According to r²SCAN, an O atom (bonded to 2 In and 1 Zn; 2.67 Å from the defect) at an O vacancy holding one H (charge +1; as H on metal; the missing O was bonded to 1 In and 2 Ga; nearest metals Ga at 1.8 Å, Ga at 1.8 Å, In at 2.2 Å, Zn at 3.4 Å and In at 3.4 Å) in reduced-density amorphous InGaZnO₄ (ρ = 5.53 g cm⁻³) (remark: not checked against measurements; a learned potential made the glass; without the cell's charged background, about 0.2 eV higher per unit of positive charge; with the core hole its sign may differ) has an initial-state oxygen 1s core-electron binding energy minus its mean value in the film without defects of 0.34 eV and an initial-state chemical shift of the O 1s XPS binding energy from the same atom's defect-free value of 0.41 eV. At the r²SCAN level, an O atom (bonded to 3 In and 1 Zn; 3.30 Å from the defect) at interstitial H (charge +1; as a hydroxyl; nearest metals In at 2.5 Å, In at 2.7 Å, In at 2.7 Å, Zn at 2.8 Å and Zn at 2.9 Å) in amorphous In-Zn oxide (In:Zn = 1:1) (remark: not checked against measurements; a learned potential made the glass; includes a lasting rearrangement of the glass; without the cell's charged background, about 0.2 eV higher per unit of positive charge; with the core hole its sign may differ) shows an initial-state oxygen 1s core-electron binding energy minus its mean value in the film without defects of 0.48 eV and an initial-state chemical shift of the O 1s XPS binding energy from the same atom's defect-free value of -0.11 eV. At the r²SCAN level, an O atom (neighbours Zn at 2.05 Å (which has 4 O), In at 2.10 Å (5 O), In at 2.30 Å (6 O), In at 2.35 Å (6 O); 3.59 Å from the defect) at interstitial H (charge -1; as H on metal; nearest metals Zn at 1.6 Å, Zn at 1.7 Å, In at 3.0 Å, Zn at 3.3 Å and In at 3.4 Å) in amorphous In-Zn oxide (In:Zn = 2:1) (remark: not checked against measurements; a learned potential made the glass; usually not the lowest form at this charge; without the cell's charged background, about 0.2 eV higher per unit of positive charge; with the core hole its sign may differ) shows an initial-state oxygen 1s core-electron binding energy minus its mean value in the film without defects of 0.22 eV and an initial-state chemical shift of the O 1s XPS binding energy from the same atom's defect-free value of 0.18 eV. According to r²SCAN, an O atom (bonded to 1 In and 2 Ga; 2.63 Å from the defect) at an O vacancy holding one H (charge +1; as H on metal; the missing O was bonded to 1 In and 3 Ga; nearest metals Ga at 1.8 Å, In at 2.0 Å, Ga at 2.5 Å, Ga at 2.7 Å and Ga at 3.0 Å) in a-In-Ga-O (cation ratio In:Ga = 1:1) (remark: not checked against measurements; a learned potential made the glass; without the cell's charged background, about 0.2 eV higher per unit of positive charge; with the core hole its sign may differ) has an initial-state oxygen 1s core-electron binding energy minus its mean value in the film without defects of 0.41 eV and an initial-state chemical shift of the O 1s XPS binding energy from the same atom's defect-free value of 0.11 eV. At the r²SCAN level, an O atom (neighbours Ga at 1.86 Å (which has 4 O), Ga at 1.88 Å (4 O), Ga at 1.94 Å (6 O)) in Ga₂O₃ in the amorphous phase (defect-free, quenched sample 2) (remark: not checked against measurements; a learned potential made the glass) shows an initial-state oxygen 1s core-electron binding energy minus its mean value in the film without defects of 0.52 eV. According to r²SCAN, an O atom (bonded to 2 In and 2 Zn; 3.08 Å from the defect) at interstitial H (charge -1; as a hydroxyl; nearest metals Zn at 2.5 Å, In at 2.7 Å, In at 2.8 Å, Ga at 2.9 Å and Zn at 2.9 Å) in amorphous indium gallium zinc oxide with an atomic ratio of In:Ga:Zn = 2:2:1 (remark: not checked against measurements; a learned potential made the glass; it may ionize in a larger cell; metals trap two of the electrons, and in HSE06 such forms are almost never as stable as charge +1; includes a lasting rearrangement of the glass; without the cell's charged background, about 0.2 eV higher per unit of positive charge; with the core hole its sign may differ) has an initial-state oxygen 1s core-electron binding energy minus its mean value in the film without defects of 0.24 eV and an initial-state chemical shift of the O 1s XPS binding energy from the same atom's defect-free value of 0.12 eV. At the r²SCAN level, an O atom (bonded to 1 In and 2 Ga; 3.52 Å from the defect) at an O vacancy holding one H (charge -1; as H on metal; the missing O was bonded to 3 Ga; nearest metals Ga at 1.9 Å, Ga at 2.0 Å, Ga at 2.6 Å, Ga at 3.2 Å and Ga at 3.4 Å) in a-In-Ga-O (cation ratio In:Ga = 1:5) (remark: not checked against measurements; a learned potential made the glass; metals trap two of the electrons, and in HSE06 such forms are almost never as stable as charge +1; without the cell's charged background, about 0.2 eV higher per unit of positive charge; with the core hole its sign may differ) shows an initial-state oxygen 1s core-electron binding energy minus its mean value in the film without defects of -0.43 eV and an initial-state chemical shift of the O 1s XPS binding energy from the same atom's defect-free value of -0.09 eV. According to r²SCAN, an O atom (neighbours Ga at 1.85 Å (which has 4 O), Zn at 1.99 Å (4 O), Zn at 2.06 Å (4 O), Zn at 2.40 Å (4 O); 2.82 Å from the defect) at an O vacancy (charge 0; the missing O was bonded to 2 Ga and 1 Zn; nearest metals Ga at 1.4 Å, Ga at 1.6 Å, Zn at 1.7 Å, Ga at 3.1 Å and Ga at 3.5 Å) in amorphous indium gallium zinc oxide with an atomic ratio of In:Ga:Zn = 1:1:4 (remark: not checked against measurements; a learned potential made the glass; with the core hole its sign may differ) has an initial-state oxygen 1s core-electron binding energy minus its mean value in the film without defects of 0.10 eV and an initial-state chemical shift of the O 1s XPS binding energy from the same atom's defect-free value of 0.36 eV. According to r²SCAN, an O atom (bonded to 2 In and 2 Ga; 3.35 Å from the defect) at an O vacancy (charge +2; the missing O was bonded to 2 In and 2 Ga; nearest metals Ga at 2.2 Å, In at 2.3 Å, In at 2.5 Å, Ga at 2.8 Å and Zn at 3.3 Å) in amorphous In-Ga-Zn oxide (In:Ga:Zn = 4:1:1) (remark: not checked against measurements; a learned potential made the glass; includes a lasting rearrangement of the glass; without the cell's charged background, about 0.2 eV higher per unit of positive charge; with the core hole its sign may differ) has an initial-state oxygen 1s core-electron binding energy minus its mean value in the film without defects of 0.21 eV and an initial-state chemical shift of the O 1s XPS binding energy from the same atom's defect-free value of 0.15 eV. At the r²SCAN level, an O atom (bonded to 2 In, 1 Ga and 1 Zn; 3.05 Å from the defect) at an O vacancy (charge 0; the missing O was bonded to 1 In, 1 Ga and 2 Zn; nearest metals Ga at 1.7 Å, Zn at 1.8 Å, Zn at 1.9 Å, In at 2.6 Å and Ga at 3.3 Å) in amorphous indium gallium zinc oxide with an atomic ratio of In:Ga:Zn = 3:1:2 (remark: not checked against measurements; a learned potential made the glass; with the core hole its sign may differ) shows an initial-state oxygen 1s core-electron binding energy minus its mean value in the film without defects of 0.27 eV and an initial-state chemical shift of the O 1s XPS binding energy from the same atom's defect-free value of 0.06 eV. According to r²SCAN, an O atom (bonded to 1 In, 1 Ga and 1 Zn; 3.29 Å from the defect) at an O vacancy (charge +2; the missing O was bonded to 1 In and 2 Zn; nearest metals In at 2.3 Å, Zn at 2.6 Å, Zn at 2.9 Å, Zn at 2.9 Å and Zn at 3.1 Å) in amorphous indium gallium zinc oxide with an atomic ratio of In:Ga:Zn = 1:3:6 (remark: not checked against measurements; a learned potential made the glass; without the cell's charged background, about 0.2 eV higher per unit of positive charge; with the core hole its sign may differ) has an initial-state oxygen 1s core-electron binding energy minus its mean value in the film without defects of 0.24 eV and an initial-state chemical shift of the O 1s XPS binding energy from the same atom's defect-free value of 0.33 eV. According to r²SCAN, an O atom (bonded to 2 In and 1 Ga; 2.89 Å from the defect) at interstitial H (charge +1; as a hydroxyl; nearest metals Zn at 2.4 Å, In at 2.5 Å, Zn at 2.5 Å, In at 2.6 Å and In at 2.6 Å) in amorphous indium gallium zinc oxide with an atomic ratio of In:Ga:Zn = 4:2:3 (remark: not checked against measurements; a learned potential made the glass; without the cell's charged background, about 0.2 eV higher per unit of positive charge; with the core hole its sign may differ) has an initial-state oxygen 1s core-electron binding energy minus its mean value in the film without defects of 0.32 eV and an initial-state chemical shift of the O 1s XPS binding energy from the same atom's defect-free value of 0.03 eV.